Simulation summary

formula & space group & system & method & remark & result & measured \\
\hline
WSeTe & R3m & - & PBE+D3(BJ) & - & formation energy from the elements -0.30 eV atom⁻¹ & - \\
intermetallic Mn$_{3}$CoNi$_{4}$ & Cmmm & +1.6% biaxial strain in the (001) plane, other dimensions held & MEAM (force field) & doubtful: it relaxed to a cell whose proportions differ from the given one's by over 8% & strain energy E$_{s}$ 6.895 meV atom⁻¹; mean in-plane stress σ$_{∥}$ (positive = tensile) 5.756 GPa & - \\
VWCN & R3m & - & PW91 & - & electronic density of states near the Fermi level (within about 0.2 eV) 0.450 states/eV per atom; average v$_{F}$ 4.453 10⁵ m/s & - \\
In$_{4}$GeO$_{8}$ & C2/m & - & r²SCAN & doubtful & harmonic mean of the directional hole effective masses 5.337 m0 & - \\
barium titanium oxide (BaTiO$_{3}$) & Amm2 & +1.5% biaxial strain in the (001) plane, other dimensions held & GGA-PBE & - & mean nearest-neighbour (NN) spacing 2.071 Å; minimum distance from O to its nearest neighbors 1.843 Å; longest O bond length in the first coordination shell 2.036 Å & - \\
hcp Re & P63/mmc & +1.5% biaxial strain in the (0001) plane, other dimensions held & PET-OMAD-S (machine-learned potential) & - & lowest Γ-point phonon frequency excluding acoustic modes (imaginary reported as negative) 112.0 cm⁻¹ & - \\
intermetallic WCo$_{3}$PtNi$_{3}$ & P$\bar{4}$m2 & +2% uniaxial strain along [110] & GGA-PBEsol & - & magnetic moment 0.40 μB/atom & - \\
zinc tin nitride (ZnSnN$_{2}$) & R3m & +1% biaxial strain in the (0001) plane & DFT-LDA & - & atomic volume 13.3 Å^3/atom & - \\
ZnS & P3m1 & -3.6% uniaxial strain along [0001], other dimensions held & RPBE & - & calculated bandgap energy 2.79 eV & unstrained ZnS (β, F-43m): band gap 3.54 eV (300 K) \\
magnesium zinc oxide (MgZnO$_{2}$) & R3m & -0.8% biaxial strain in the (0001) plane & GGA-PBEsol & without LO-TO splitting & maximum zone-center phonon frequency (no LO-TO splitting) 549 cm⁻¹ & - \\
B$_{3}$AlN$_{2}$P$_{2}$ & P3m1 & - & GGA-PBE & - & formation energy from the elements -0.42 eV atom⁻¹ & - \\
rutile GeO$_{2}$ & P4$_{2}$/mnm & +0.8% uniaxial strain along [100] & WC & - & m$_{e}$* 0.19 m0 & - \\